Simulation summary

As1 In4 P1 Sb2 in C2 was studied in DFT (PBEsol), where its volume per atom equals 30.5 Å3/atom.
Ba1 In4 Sb2 in C2/m was studied in HSE06 hybrid DFT, where its N(E) within ~0.2 eV of E_F equals 0.234 states/eV per atom.